Computed values

Task: estimate the DFT (r2SCAN) result for the (10-10) surface of Zr6RhBi2 in P-62m (ending in Zr over Bi).
Answer: displacement of surface zirconium atoms away from the middle of the slab -0.37 Å

Q: What does r²SCAN+rVV10 give for the (110) surface of Cd2TeSe in I-42d (ending in Cd over TeSe)?
A: The displacement of surface cadmium atoms away from the middle of the slab is -0.61 Å.